Calculated properties

LaSn2TaO6 (Fm-3m) was studied in DFT (r2SCAN), where its atomic volume equals 15.9 A^3/atom.
CdInN (P4/nmm, #129) was studied in r2SCAN+rVV10, where its atomic volume equals 17.2 A^3/atom.
Pd10SeS7 (P1, #1) (under uniaxial strain of +2% in the [010] direction) was studied in PET-OMat-S (machine-learned potential), where its atomic volume equals 17.4 A^3/atom.
Within MACE-MPA-0 (machine-learned potential), Ba2IrPtS6 (Fm-3m, #225) is found to have an atomic volume of 22.4 A^3/atom.
Within rev-vdW-DF2, OsHBr2Cl4 (C2/m, #12) is found to have an atomic volume of 24.2 A^3/atom.
Pd2AuTl (P42/mmc, #131) was studied in PET-MAD-S 1.6 (machine-learned potential) (remark: doubtful: it relaxed to a cell whose proportions differ from the given one's by over 8%), where its atomic volume equals 17.6 A^3/atom.
Within r2SCAN+rVV10, Ta4ReTe10 (Cm, #8) (-1% biaxial strain parallel to (001)) is found to have an atomic volume of 26.5 A^3/atom.
VFeIr2 (Pmmm) was studied in DFT (r2SCAN) (remark: doubtful), where its atomic volume equals 13.5 A^3/atom.